Calculated properties

compound  system  theory  calculated lowest direct bandgap [eV]
Hf2S6Zr  freestanding sheet, +2% biaxial strain in its plane  PBE  1.413